Simulation summary

formula, space group, functional, remark, onset of direct absorption at 1 per μm [eV], computed onset above band gap [eV], onset of direct absorption at 10 per μm [eV], direct absorption at 589 nm [per μm], efficiency of an ideal solar cell 0.5 μm thick by direct absorption [%]
CuSn(PO₄)₂, "P2₁/m, monoclinic", r2SCAN shifted to the HSE06 gap, -, 4.32, 0.00, 4.36, 0.00, 0.0
CoSb(PO₄)₂, "P-1, triclinic", r2SCAN+U shifted to the HSE06 gap, -, 3.26, 0.23, 5.43, 0.00, 2.2
CsTlMo2O8, P-3m1, r2SCAN shifted to the HSE06 gap, -, 4.86, 0.12, 5.23, 0.00, 0.0
Ce₃CuGeS₇, "P6₃, hexagonal", r2SCAN shifted to the HSE06 gap, -, 2.88, 0.24, 4.12, 0.00, 4.5
RbNa₂BiCl₆, "R3, rhombohedral", r2SCAN+rVV10 shifted to the HSE06 gap, -, 5.15, 0.11, 5.24, 0.00, 0.0
RbTl₂F₃, "Pmc2₁, orthorhombic", r2SCAN+rVV10 shifted to the HSE06 gap, -, 3.80, 0.62, 4.22, 0.00, 0.8
TlTaCl₆, "C2/c, monoclinic", r2SCAN+rVV10 shifted to the HSE06 gap, -, 3.87, 0.08, 4.06, 0.00, 0.2
BiAm3Sn4O14, R-3m, r2SCAN shifted to the HSE06 gap, -, 3.12, 0.14, 3.25, 0.00, 3.1
C12H24N3O12Sm, R3, r2SCAN+rVV10 shifted to the HSE06 gap, 4f levels left out, 6.71, 0.09, 6.75, 0.00, 0.0
Rb₂XeF₈, "Imm2, orthorhombic", r2SCAN shifted to the HSE06 gap, -, 4.53, 0.12, 4.53, 0.00, 0.0
Sr₂SmCu₂GaO₇, "Ima2, orthorhombic", r2SCAN shifted to the HSE06 gap, 4f levels left out, 3.36, 0.63, 3.49, 0.00, 1.5
PuS₂O₉, "P-1, triclinic", r2SCAN shifted to the HSE06 gap, -, 3.40, 0.02, 3.69, 0.00, 1.7